DFT results

ordered Hf0.25Zr0.75N (#12), neutral Zr vacancy (site 1 of 3), 32-atom cell, from the pure elements by LDA (remark: doubtful: it includes the strain energy of another functional's geometry) => formation energy 3.6 eV